AuAgNi2 (P2/m, No. 10) | SevenNet-0 (machine-learned potential) | ΔH_f 0.2 eV/atom
ordered BaFeRhSb0.5As1.5 (C2, No. 5) | DFT-r2SCAN | ΔH_f -0.6 eV/atom
LiAlTe2 (I-42d) | PET-OMat-S (machine-learned potential) | ΔH_f -0.7 eV/atom
ordered Sr0.5Ca0.5Al2O4 (Pm, No. 6) | DFT-HSE06 | ΔH_f -3.1 eV/atom
Cd3PbSeTe3 (R3m) | vdW-DF2 | ΔH_f -0.4 eV/atom
In7P2As4Sb (R3m, No. 160) | DFT-r2SCAN | ΔH_f -0.3 eV/atom
ordered Cd0.2Hg0.4Mg0.4Te (R3m, No. 160) | DFT-PBEsol | ΔH_f -0.5 eV/atom
HRhS2 (Pmn21, No. 31) | rVV10 | ΔH_f -0.4 eV/atom
AuPtRhMn (Pmmm, No. 47) | PET-OMat-S (machine-learned potential) | ΔH_f -0.2 eV/atom
Hg2MgSSe2 (Immm, No. 71) | DFT-HSE06 | ΔH_f -0.5 eV/atom
AlAg2 (Cm, No. 8) | r2SCAN+D4 | ΔH_f 0.0 eV/atom
AlYN2 (P3m1, No. 156) | DFT-r2SCAN | ΔH_f -1.5 eV/atom